DFT results

r2SCAN run on ordered Hf₀.₅Zr₀.₅NbV₂Ge₂ (I4mm) finished: heat of formation = -0.63 eV atom⁻¹
rev-vdW-DF2 run on GeBi₂STe₃ (R3m) finished: heat of formation = -0.31 eV atom⁻¹
N12 run on Zn₃Au₄Hf (P4/mmm) finished: heat of formation = -0.27 eV atom⁻¹
HSE06 run on ordered Ca₂PCl₀.₅I₀.₅ (R-3m) finished: heat of formation = -1.69 eV atom⁻¹
r2SCAN run on Ga₂InBN₄ (Pm) finished: heat of formation = -0.31 eV atom⁻¹
HSE06 run on Y2ScPt6Pd3 (C2/m) finished: heat of formation = -1.13 eV atom⁻¹
MACE-MPA-0 (machine-learned potential) run on Mg2Hg2SeTe3 (P3m1) finished: heat of formation = -0.55 eV atom⁻¹
MACE-MPA-0 (machine-learned potential) run on Ag₂NbZr₃ (P4/mmm) finished: heat of formation = -0.02 eV atom⁻¹
HSE06 run on MoWS2Se2 (Cm) (remark: doubtful: it includes the strain energy of another functional's geometry) finished: heat of formation = -0.80 eV atom⁻¹
PBEsol run on KHCl₂ (I4/mcm) finished: heat of formation = -1.33 eV atom⁻¹
r2SCAN+D4 run on Au₂CaTe₂ (P-3m1) (remark: doubtful: it includes the strain energy of another functional's geometry) finished: heat of formation = -0.68 eV atom⁻¹
PBEsol run on NbBiO₄ (P2/c) finished: heat of formation = -2.18 eV atom⁻¹